CH₃CH(CH₃)OH* dissociation to CH₃CH(CH₃)O* + H* on F/Ir(111) with 11.6 F atoms/nm², simulation cell of 1.03 nm² in the surface plane / harmonic transition-state theory on rev-vdW-DF2 (remark: this method missed its lab check on clean surfaces' barriers; any barrier to entering the layer is left out; may be too fast, as any rise to the separated fragments isn't counted) / log10 of the unblocked reaction probability per gas-surface encounter at 300 °C (no blocking by the layer) 0.0
excess nitrogen atom in a-Ru₅₀Ta₅₀, averaged over the simulated samples / r2SCAN on a learned potential's geometries (remark: a learned potential made the glass; too high, as those sites weren't relaxed in DFT) / median energy of its other sites above the most stable 1.64 eV
heavily doped InGaZnO₄ (R3m) in which 1.4×10²¹ germanium atoms per cm³ replace 11.1% of the gallium atoms, crystalline, separate Ga and Zn layers, periodic dopants (q = 0), undoped r2SCAN cell, w/o SOC / DFT (r2SCAN) (remark: the same calculation in HSE06 missed its lab check) / calculated energy gap change due to doping, between the band edges of host character -0.080 eV
Ir adatom on freestanding perfect graphene, biaxially stretched by 4%, in its adsorbed configuration / r2SCAN+rVV10 (remark: this method missed its lab check) / absolute out-of-plane displacement from the sheet mid-plane 1.97 Å
the gas-phase ligand exchange MoCl5 + Zn(C2H5)2 → Mo(C2H5)Cl4 + Zn(C2H5)Cl / PBE0-D3(BJ)//ωB97X-D3(BJ) (remark: not checked against measurements) / enthalpy change of the reaction at 298 K -101.7 kJ/mol
CrOCl₂ + Cl⁺ + 2e⁻ channel in the electron ionization of gas-phase CrOCl₃ / r2SCAN-D4//ωB97X-D3(BJ) (remark: not checked against measurements) / thermodynamic threshold (T = 0 K) 15.76 eV
amorphous indium gallium zinc oxide with an atomic ratio of In:Ga:Zn = 1:3:6, O atom (bonded to 1 Ga and 2 Zn; 3.47 Å from the defect) at interstitial H (charge +1; as a hydroxyl; nearest metals Zn at 2.2 Å, Zn at 2.4 Å, Zn at 2.4 Å, Ga at 2.6 Å and Zn at 2.8 Å) / DFT (r2SCAN) (remark: not checked against measurements; a learned potential made the glass; includes a lasting rearrangement of the glass; without the cell's charged background, about 0.2 eV higher per unit of positive charge; with the core hole its sign may differ) / initial-state O 1s core-level binding energy shift relative to the O average in the defect-free film -0.32 eV / initial-state oxygen 1s core-electron binding energy minus that of the same atom without the defect 0.16 eV
tetragonal P42/nmc ZrO₂ with Al substituting 6.25% of the cation sites and charge-compensating vacancies on 1.56% of the O sites, coherent with the (001) plane of the polar phase at -2% biaxial strain, in its own most stable orientation, one SQS supercell (Zr₃₀Al₂O₆₃) / HSE06 on r2SCAN+rVV10 geometries (remark: not checked against measurements) / E_HOMO − E_HOMO(polar Pca2_1 film), anion-aligned -0.20 eV / CBM position referenced to the CBM of the polar Pca21 film, using anion alignment 0.09 eV
hydroxylated wz-ZnO(0001) with 5.6 bridging OH per nm², reaction OH* + aniline → NHPh* + H2O (surface group's replacement), 1.08 nm² slab cell / r2SCAN+rVV10 (remark: the polar slab has an unscreened field; the product isn't quite the equation's) / new Zn-N bond length in the product 1.98 Å
gas-phase reaction BeBr2 → BeBr + Br / ωB97M-V//PBE0-D3(BJ) (remark: not checked against measurements) / ΔH_diss(298 K) of the bond 471.0 kJ/mol / Gibbs energy change on reaction at 298 K and 1 bar 432 kJ/mol / Gibbs energy change on reaction at 500 K and 1 bar 406 kJ/mol / Gibbs energy change on reaction at 700 K and 1 bar 380 kJ/mol
an isolated pair of neutral Ge and Xe atoms, lowest electronic state found, head-on collision, by centre-of-mass energy / scalar-relativistic LDA (remark: not checked against measurements) / minimum approach distance at an energy of 1 eV 2.249 Å / minimum approach distance at an energy of 3 eV 2.052 Å / minimum approach distance at an energy of 10 eV 1.773 Å / minimum approach distance at an energy of 30 eV 1.488 Å / minimum approach distance at an energy of 100 eV 1.167 Å / minimum approach distance at an energy of 300 eV 0.907 Å
am-InGaZnO₄, Zn atom (bonded to 5 O; to 4 O without the defect; 2.48 Å from the defect) at interstitial H (charge -1; as a hydroxyl; nearest metals Zn at 2.3 Å, Zn at 2.5 Å, Ga at 2.6 Å, Zn at 2.6 Å and Ga at 2.7 Å) / LAK on r2SCAN geometries (remark: such values missed their lab check; a learned potential made the glass; metals trap two of the electrons, and in HSE06 such forms are almost never as stable as charge +1) / nuclear quadrupole coupling constant C_Q of ⁶⁷Zn 18.0 MHz